RPBE on r2SCAN geometries gives cobalt diffusion by exchange with a vacancy in gold in Fm$\bar{3}$m, cubic (substituting for Au, as a complex with a vacant Au site) (remark: the same calculation in r2SCAN missed its lab check on differences between solutes) an activation energy of diffusion with equilibrium vacancies of 0.92 eV and an E$_a$ for diffusion at constant c$_v$ of 0.63 eV.